Task: estimate the ωB97M-V//r2SCAN+rVV10 result for the reaction O-H* + TaCl5 → O-TaCl4* + HCl at a full inhibitor layer of (dimethylamino)trimethylsilane (bound by SiMe3(NMe2) + H* → SiC3H9* + C2H7N; 0.7 per nm²) on methyl-terminated amorphous SiO$_2$ with residual OH (2.8 Si-CH$_3$ and 1.4 OH per nm²), a model of SiOCH (surface cell area 1.45 nm²) (remark: not checked against measurements; one patch of a glass that a learned potential made; the slab may have a lower form).
Answer: transition-state energy (relative to the separated reactants) 1.45 eV, activation barrier (from the adsorbed state) 2.05 eV, shift of the transition-state energy by the inhibitor (inhibited less uninhibited surface, each at its best site) 1.76 eV, reaction energy (from the separated reactants to the adsorbed products) -0.30 eV and reaction energy (from the separated reactants to the separated products) -0.04 eV